Crystal, Symmetry, Case, Functional, Remark, Result
trigonal Cd5HgS3Se3, "P3m1, No. 156", "neutral Se vacancy defect (v_{Se}) (next to 3 Cd and 1 Hg), pure-element reservoirs, 48-atom supercell", GGA-PBEsol, -, defect formation energy 1.87 eV
rhombohedral Ba2Pt6SiAs, "R-3m, No. 166", "(11-20) face, film thickness 6.7 Å", HISS, doubtful: it includes the strain energy of another functional's geometry, γ_surf 0.94 J/m^2